Computed values

At the r²SCAN level, ZrFe2SiC (space group Cmcm, orthorhombic) shows an incompressibility of 178 GPa.

At the r²SCAN level, Sc2ZrCo (space group Pnma, orthorhombic) shows an incompressibility of 84 GPa.

At the r²SCAN level, YRh4Ga3 (space group P4/mmm, tetragonal) shows an incompressibility of 174 GPa.

According to r²SCAN, KCuSn3 (space group I4mm, tetragonal) has an incompressibility of 46 GPa.

At the r²SCAN level, W2Al (space group P4_2/mnm, tetragonal) shows an incompressibility of 251 GPa.

According to r²SCAN, L21 Ni2NbSn has an incompressibility of 189 GPa.

At the r²SCAN level, BaY2O4 (space group Pnma) shows an incompressibility of 125 GPa.

According to r²SCAN, Ba3Au3Zn (space group C2/m, monoclinic) has an incompressibility of 34 GPa.

At the r²SCAN+rVV10 level, SrTe2 (space group Pa-3, cubic) shows an incompressibility of 29 GPa.

According to r²SCAN, OsZn8Ge7As12P4 (space group P1, triclinic) has an incompressibility of 75 GPa.

According to GGA-PBEsol, Zr4TiSiSb2 (space group I4/mcm, tetragonal) has an incompressibility of 131 GPa.

According to r²SCAN+rVV10, Ag2SiTe3 (space group Imm2) has an incompressibility of 47 GPa.

According to r²SCAN, Ge3As2P (space group C2/m, monoclinic) has an incompressibility of 24 GPa.

At the r²SCAN level, BaPd2S4 (space group P2_1/m, monoclinic) shows an incompressibility of 51 GPa.

At the r²SCAN level, TiVC2 (space group R-3m, rhombohedral) shows an incompressibility of 293 GPa.

According to r²SCAN, Sc2CuSi2 (space group C2/m, monoclinic) has an incompressibility of 115 GPa.

According to r²SCAN+rVV10, Sc2CBi (space group P6_3/mmc, hexagonal) has an incompressibility of 100 GPa.

According to r²SCAN+rVV10, La7Ta3W4O30 (space group P-1, triclinic) has an incompressibility of 130 GPa.

According to r²SCAN+rVV10, Co4ZnGa11 (space group P2/m, monoclinic) has an incompressibility of 118 GPa.

At the r²SCAN+rVV10 level, Li6CaCl8 (space group Fm-3m, cubic) shows an incompressibility of 31 GPa.

At the r²SCAN+rVV10 level, LaCu2Sb2 (space group P4/nmm, tetragonal) shows an incompressibility of 84 GPa.

At the r²SCAN level, inverse Heusler Fe2CoSi shows an incompressibility of 218 GPa.

According to r²SCAN+rVV10, D022 HfAl3 (space group I4/mmm) has an incompressibility of 116 GPa.

At the r²SCAN+rVV10 level, ZrCu4Ag (space group F-43m, cubic) shows an incompressibility of 158 GPa.

According to r²SCAN, Pm2Ni (space group C2/m, monoclinic) has an incompressibility of 47 GPa.

According to r²SCAN, KCd4As3 (space group R-3m, rhombohedral) has an incompressibility of 39 GPa.

According to r²SCAN, Y2Nb2C3 (space group C2/m) has an incompressibility of 152 GPa.

At the r²SCAN level, M-type HoTaO4 shows an incompressibility of 171 GPa.

At the r²SCAN level, Li2CdSiS4 (space group Pmn2_1, orthorhombic) shows an incompressibility of 44 GPa.

According to r²SCAN, ScFe3Si2 (space group P6/mmm, hexagonal) has an incompressibility of 152 GPa.

At the r²SCAN level, NaSr17Cu18P18 (space group P-3m1, trigonal) shows an incompressibility of 72 GPa.

At the r²SCAN+rVV10 level, Y3Te4 (space group C2/m, monoclinic) shows an incompressibility of 42 GPa.